Computed values

At the LAK on r²SCAN geometries level, heavily carbon-doped AlSb (F-43m, 1.1×10²¹ dopant atoms/cm³ on 6.25% of the aluminum sites) (periodic array of neutral dopants, at the undoped r2SCAN+rVV10 lattice, no spin-orbit coupling) (remark: not checked against measurements) shows an energy shift of the top of the valence band on doping, with the cores of the host atoms lined up of 0.015 eV, a spectral weight PKm(k) of the valence band edge state of 94 %, a C share of the VB edge of 1.2 %, an Ev(minority spin) − Ev(majority spin) of 0.031 eV, a CBM shift upon doping, with host-core alignment of 0.010 eV and a spectral weight PKm(k) of the conduction band edge state of 83 %.
According to LAK on r²SCAN geometries, F-43m InSb containing 4.5×10²⁰ cm⁻³ of B_In defects (3.12% of In sites) (periodic array of neutral dopants, at the undoped r2SCAN+rVV10 lattice, no spin-orbit coupling) (remark: not checked against measurements) has an energy shift of the top of the valence band on doping, with the cores of the host atoms lined up of -0.007 eV, a spectral weight PKm(k) of the valence band edge state of 96 %, a B share of the VB edge of 0.3 %, a CBM shift upon doping, with host-core alignment of -0.180 eV, a spectral weight PKm(k) of the conduction band edge state of 86 % and a boron character of the conduction band edge of 3.3 %.